| compound | symmetry | system | method | remark | result |
|---|---|---|---|---|---|
| Ta-Nb-Co compound TaNbCo$_{6}$ | P4/mmm | +2.4% biaxial strain in the (100) plane, other dimensions held | PBE | - | D(E) averaged from about 0.2 eV below to about 0.2 eV above E$_{F}$ 1.127 states/eV per atom; E$_{strained}$ − E$_{unstrained}$ 21.49 meV/atom; mean in-plane stress σ$_{∥}$ (positive = tensile) 11.55 GPa |
| VTi$_{4}$CN$_{4}$ | R3m | - | PBE | - | D(E) averaged from about 0.2 eV below to about 0.2 eV above E$_{F}$ 0.477 states/eV per atom |
| Ru-Ir compound Ru$_{3}$Ir | Imm2 | +0.8% biaxial strain in the (100) plane | PBE | - | D(E) averaged from about 0.2 eV below to about 0.2 eV above E$_{F}$ 0.859 states/eV per atom; average Fermi velocity 5.662 10⁵ m/s; E$_{strained}$ − E$_{unstrained}$ 3.544 meV/atom; mean in-plane stress σ$_{∥}$ (positive = tensile) 5.316 GPa |
| copper gallium sulfide (CuGaS$_{2}$) | P4/mmm | - | PBEsol | - | D(E) averaged from about 0.2 eV below to about 0.2 eV above E$_{F}$ 0.367 states/eV per atom; average Fermi velocity 7.115 10⁵ m/s |
| zirconium titanium silicide (ZrTiSi$_{2}$) | P2$_{1}$/m | - | PBEsol | - | D(E) averaged from about 0.2 eV below to about 0.2 eV above E$_{F}$ 0.291 states/eV per atom |
| Fe4Co3Ni | Cmmm | -1.5% biaxial strain in the (001) plane | LDA | - | D(E) averaged from about 0.2 eV below to about 0.2 eV above E$_{F}$ 0.963 states/eV per atom; spin polarization ratio near the Fermi energy -60.27 %; largest on-site spin moment 2.612 Bohr magnetons; E$_{strained}$ − E$_{unstrained}$ 6.271 meV/atom; mean in-plane stress σ$_{∥}$ (positive = tensile) -6.191 GPa |
| strontium tin silicide (SrSn$_{2}$Si$_{2}$) | P-3m1 | - | PBEsol | - | D(E) averaged from about 0.2 eV below to about 0.2 eV above E$_{F}$ 0.262 states/eV per atom; Drude ħω_p (rms average over x, y and z) 4.039 eV; direction-averaged ρλ 25.72 10⁻¹⁶ Ω m²; resistivity–mean free path product in the basal plane 20.02 10⁻¹⁶ Ω m² |
| AuGa3 | Fm-3m | - | r²SCAN | - | D(E) averaged from about 0.2 eV below to about 0.2 eV above E$_{F}$ 0.329 states/eV per atom; average Fermi velocity 11.46 10⁵ m/s |
| hcp Ta | - | - | revTPSS | - | D(E) averaged from about 0.2 eV below to about 0.2 eV above E$_{F}$ 1.238 states/eV per atom; average Fermi velocity 4.951 10⁵ m/s |
| chromium niobium nitride (Cr$_{3}$NbN$_{4}$) | P4/mmm | on the lattice of Ti3NbN4 | r²SCAN+rVV10 | - | D(E) averaged from about 0.2 eV below to about 0.2 eV above E$_{F}$ 0.290 states/eV per atom; spin polarization ratio near the Fermi energy 2.00 %; largest on-site spin moment 2.945 Bohr magnetons |
| lanthanum gold silicide (LaAu$_{2}$Si$_{2}$) | I4/mmm | on the lattice of LaMn2Si2 | WC | - | D(E) averaged from about 0.2 eV below to about 0.2 eV above E$_{F}$ 0.203 states/eV per atom |
| platinum tungsten selenide (PtWSe$_{4}$) | P3m1 | - | GFN1-xTB (tight binding) | - | D(E) averaged from about 0.2 eV below to about 0.2 eV above E$_{F}$ 0.401 states/eV per atom |
| Ta-Nb-Hf-Mn compound TaNbHf$_{3}$Mn | R3m | - | PW91 | - | D(E) averaged from about 0.2 eV below to about 0.2 eV above E$_{F}$ 0.806 states/eV per atom |
| ZnSnSeTe | P4/mmm | - | PBE | - | D(E) averaged from about 0.2 eV below to about 0.2 eV above E$_{F}$ 0.306 states/eV per atom; average Fermi velocity 6.948 10⁵ m/s |
| VSSe | - | two-dimensional structure | PBEsol | - | D(E) averaged from about 0.2 eV below to about 0.2 eV above E$_{F}$ 0.491 states/eV per atom; spin polarization ratio near the Fermi energy -10.79 %; mean in-plane stiffness (2D Young's modulus) 88.07 N/m; largest on-site spin moment 0.726 Bohr magnetons |
| rhodium lead selenide (Rh$_{3}$Pb$_{2}$Se$_{2}$) | R-3m | - | r²SCAN+rVV10 | - | D(E) averaged from about 0.2 eV below to about 0.2 eV above E$_{F}$ 0.432 states/eV per atom |
| manganese rhodium nitride (Mn$_{3}$RhN) | Pm-3m | - | LDA | - | D(E) averaged from about 0.2 eV below to about 0.2 eV above E$_{F}$ 1.230 states/eV per atom |
| barium zirconium tantalum oxide (Ba$_{2}$ZrTaO$_{6}$) | P4/mmm | - | PBE | - | D(E) averaged from about 0.2 eV below to about 0.2 eV above E$_{F}$ 0.200 states/eV per atom |
| Ge$_{2}$Au$_{2}$Te$_{5}$ | P-3m1 | - | r²SCAN+rVV10 | doubtful | D(E) averaged from about 0.2 eV below to about 0.2 eV above E$_{F}$ 0.379 states/eV per atom |
| HfMoSe5 | I4mm | - | r²SCAN | - | D(E) averaged from about 0.2 eV below to about 0.2 eV above E$_{F}$ 0.595 states/eV per atom |
| WReS$_{2}$Se$_{2}$ | P3m1 | - | r²SCAN+rVV10 | - | D(E) averaged from about 0.2 eV below to about 0.2 eV above E$_{F}$ 0.594 states/eV per atom |
| PdNi3Ge4 | Pm | - | optB88-vdW | - | D(E) averaged from about 0.2 eV below to about 0.2 eV above E$_{F}$ 0.347 states/eV per atom |
| indium aluminum oxide (InAlO$_{3}$) | Pm-3m | on the lattice of LaAlO3 | revTPSS | - | D(E) averaged from about 0.2 eV below to about 0.2 eV above E$_{F}$ 0.251 states/eV per atom |
| CsCl-type ScMg | - | on the lattice of MgLu | vdW-DF-cx | - | D(E) averaged from about 0.2 eV below to about 0.2 eV above E$_{F}$ 1.294 states/eV per atom; average Fermi velocity 3.170 10⁵ m/s |